Calculated properties

Sn3HfO8 [P-4m2], at 2.5 GPa by HSE12s → computed min. direct gap 4.982 eV
tetragonal HfNb2VC4 [P4/mmm, tetragonal] by DFT-LDA → average DOS within approximately ±0.2 eV of the Fermi level 0.435 states/eV per atom